WC gives silver aluminum gallium sulfide (Ag2AlGaS4) (#82) a reciprocal of the direction-averaged inverse hole effective mass of 0.575 m_e.

rev-vdW-DF2 predicts that Ga2Ge4O11 (#2) (on the lattice of In2Ge4O11) (remark: doubtful) has a reciprocal of the direction-averaged inverse hole effective mass of 3.563 m_e.

LAK gives yttrium aluminum nitride (YAlN2) (#160) a reciprocal of the direction-averaged inverse hole effective mass of 2.586 m_e.

DFT (PBE) gives barium strontium titanium oxide (Ba2SrTi3O9) (#65) (-3.6% uniaxial strain along [010]) (remark: doubtful) a reciprocal of the direction-averaged inverse hole effective mass of 1.199 m_e and a strain energy E_s of 14.74 meV per atom.

DFT (PBE) predicts that potassium tantalum niobium oxide (K2TaNbO6) (#99) (-1% biaxial strain in the (001) plane) (remark: doubtful) has a reciprocal of the direction-averaged inverse hole effective mass of 1.570 m_e.

PBE+D3(BJ) gives Ga2AlNP2 (#44) a reciprocal of the direction-averaged inverse hole effective mass of 0.228 m_e.

r2SCAN meta-GGA predicts that GeSi2N4 (#160) has a reciprocal of the direction-averaged inverse hole effective mass of 0.846 m_e.

DFT (PBE) gives lutetium chromium oxide (LuCrO3) (#167) (remark: doubtful) a reciprocal of the direction-averaged inverse hole effective mass of 7.321 m_e.

LDA (VWN) gives yttrium aluminum oxide (YAlO3) (#74) a reciprocal of the direction-averaged inverse hole effective mass of 0.956 m_e.

r2SCAN meta-GGA predicts that marcasite FeS2 has a reciprocal of the direction-averaged inverse hole effective mass of 0.826 m_e.

TPSS predicts that sodium hydride (NaH) (#225) (-2.4% uniaxial strain along [001]) (remark: doubtful) has a reciprocal of the direction-averaged inverse hole effective mass of 1.516 m_e.

LAK predicts that lead zirconium titanium oxide (Pb2ZrTiO6) (#123) has a reciprocal of the direction-averaged inverse hole effective mass of 0.488 m_e.